Computed values

zinc-blende GeSi (F-43m), K atom occupying a Ge lattice site (K_{Ge}); HSE06 hybrid DFT; nearest-neighbour K–Si distance, charge state +1 3.00 Å; displacement of K from the lattice site in charge state +1 1.00 Å; nearest-neighbour K–Si distance, charge state 0 2.79 Å; displacement of K from the lattice site in charge state 0 1.36 Å